| Compound | Space group | Case | Theory | Result |
|---|---|---|---|---|
| HfZrN2 (hafnium zirconium nitride) | C2/m | +1% biaxial strain parallel to (001), zero out-of-plane strain | DFT (r2SCAN) | nearest-neighbor distance averaged over all atoms 2.257 Å; minimum first-shell distance around N 2.228 Å; longest N–neighbour distance in the first coordination sphere 2.346 Å |
| Ga2AlB2P5 | R3m | on the lattice of Ga2AlB2As5 | DFT (r2SCAN) | nearest-neighbor distance averaged over all atoms 2.214 Å; average P-site bond length (first coordination sphere) 2.310 Å |